First-principles data

Calculations on Ga3AlZn4P4O4 in P1 with DFT-HSE06 (remark: doubtful: it includes the strain energy of another functional's geometry) yield a mixing enthalpy with respect to Pca21 ZnGaPO and Pca21 ZnAlPO of 0.259 meV atom⁻¹.